At the PET-MAD-S 1.6 (machine-learned potential) level, Au1 Co1 Se2 [No. 194] shows a lowest optical phonon frequency at Γ (imaginary shown as negative) of 25.64 cm-1. According to PET-OMat-S (machine-learned potential), Al2 Co1 Cu1 Ni1 [No. 156] (+1.5% shear strain between [0001] and [1-100]) has a lowest optical phonon frequency at Γ (imaginary shown as negative) of 134.0 cm-1. According to GGA-PBEsol, VAu4 [I4/m] (remark: not the ground state) has a lowest optical phonon frequency at Γ (imaginary shown as negative) of 72.48 cm-1. According to r²SCAN+D3(BJ), InGa3Te2Se2 [R3m] (+0.5% biaxial strain in the (0001) plane) has a lowest optical phonon frequency at Γ (imaginary shown as negative) of 18.22 cm-1. According to GGA-PBEsol, Ga3AlN3As [P3m1] (+2.4% shear strain between [1-100] and [11-20]) has a lowest optical phonon frequency at Γ (imaginary shown as negative) of 48.80 cm-1. According to HSEsol, Au2 La1 Sn2 [No. 139] has a lowest optical phonon frequency at Γ (imaginary shown as negative) of -37.75 cm-1. At the HSE12 level, La1 Si2 Y1 [No. 38] shows a lowest optical phonon frequency at Γ (imaginary shown as negative) of 137.2 cm-1. At the GGA-PBEsol level, Ca1 Cs1 H6 Ir1 [No. 216] shows a lowest optical phonon frequency at Γ (imaginary shown as negative) of 39.67 cm-1, a relative permittivity ε_r (electronic contribution, averaged over directions) of 3.916, a directionally averaged long-wavelength refractive index of 1.979 and an optical anisotropy Δn (n_e − n_o) of 0.000. According to HSE06 hybrid DFT, IrAgCuAl [F-43m] has a lowest optical phonon frequency at Γ (imaginary shown as negative) of 131.5 cm-1. According to HSE06 hybrid DFT, C3 Hf1 Ta2 [No. 71] has a lowest optical phonon frequency at Γ (imaginary shown as negative) of 127.1 cm-1. According to PET-MAD-S 1.6 (machine-learned potential), H3 Na2 Rb1 [No. 71] has a lowest optical phonon frequency at Γ (imaginary shown as negative) of 80.48 cm-1. At the rVV10 level, Co1 N2 S2 Si2 [No. 12] (at 2 GPa) shows a lowest optical phonon frequency at Γ (imaginary shown as negative) of 97.56 cm-1.